Computed values

LiGaTeS (I212121) was studied in DFT (r2SCAN), where its magnetic moment per atom equals 0.00 Bohr magnetons per atom.

In4 Mg1 Pd1 (#140) was studied in DFT (r2SCAN), where its formation energy from the elements equals -0.31 eV per atom.

Within DFT (r2SCAN), Fe3 Rh5 (#65) is found to have a calculated band-gap energy of 0.00 eV.

BiGaSe3 (P21/m) was studied in DFT (r2SCAN), where its K0 equals 20 GPa.